Calculated properties

We ran PET-OMat-S (machine-learned potential) on BiPd₅ (Cmme, #67) (uniaxial strain ε = +1.5% along [100]) and found that its average volume per atom is 17 Å³ per atom.

We ran LDA on Sr2Rh2GeSi (P4mm) (remark: doubtful: it relaxed to a cell whose proportions differ from the given one's by over 8%) and found that its formation energy per atom is -0.8 eV atom⁻¹.

We ran r²SCAN on CCr₂Mo (Cmcm, #63) (+1.5% strain along [100], no Poisson relaxation) and found that its mean nearest-neighbour distance is 2.145 Å, its shortest Mo nearest-neighbour distance is 2.301 Å and its longest Mo–X distance (X = first-shell neighbor) is 2.974 Å.

We ran WC on InO₆V₂ (C2/m, #12) and found that its electronic density of states near the Fermi level (within about 0.2 eV) is 0.350 states/eV per atom, its degree of spin polarisation around EF is 91.98 % and its maximum spin magnetic moment on a single atom is 0.369 μ_B.

When OsPt₃Si₄Y₂ (P4̄m2, #115) ((001) in-plane biaxial strain of -2.4%) is calculated with r²SCAN, the average volume per atom is 17 Å³ per atom.

We ran WC on antiperovskite OSnSr₃ and found that its K0 is 50 GPa.

We ran SOGGA on AuNi₃O (Pm3̄m, #221) and found that its K0 is 217 GPa.

When Ir3Co4 (R3m) (+2% uniaxial strain along [1-100]) is calculated with GGA-PBEsol, the lattice parameter a is 2.658 Å, the length of lattice vector c is 43.12 Å, the crystallographic density Dx is 15.54 g/cm^3, the mean nearest-neighbour distance is 2.509 Å, the shortest Co nearest-neighbour distance is 2.434 Å and the longest Co–X distance (X = first-shell neighbor) is 2.658 Å.